Computed values

dimethylamine (DMA) on clean Co(0001), undissociated, 1.19 molecules/nm² by r2SCAN+rVV10 -> shortest interfacial N-Co bond, adsorbate N to substrate Co 2.12 Å, largest change in C-N bond length on adsorption 0.022 Å